Q: What does transition-state theory on ωB97M-V//r2SCAN+rVV10 give for dicarbonyl(cyclopentadienyl)(ethyl)ruthenium adsorbed on a full inhibitor layer of bis(dimethylamino)dimethylsilane (bound by SiMe2(NMe2)2 + H* → SiC4H12N* + C2H7N; 0.7 per nm²) on methylated amorphous SiO2 (a model of SiOCH), with 2.8 Si-CH3 and 1.4 OH per nm² (1.45 nm² cell) (remark: not checked against measurements; one patch of a glass that a learned potential made; the slab may have a lower form; with estimated vibrations)?
A: The Arrhenius desorption activation energy of the intact molecule at 250 °C is 0.63 eV, the log10 of the rate coefficient for molecular desorption in s⁻¹ at 150 °C is 10.4, the log10 of the rate coefficient for molecular desorption in s⁻¹ at 250 °C is 11.8 and the log10 of the rate coefficient for molecular desorption in s⁻¹ at 350 °C is 12.8.